First-principles data

Al on Sc's site in cubic Sc2O3 in Ia-3 (on the 8a site with 6 O neighbours at a mean 2.12 Å) was studied in HSE06 hybrid DFT, where its Δr(Al) from the lattice site, q = +2 equals 0.19 Å.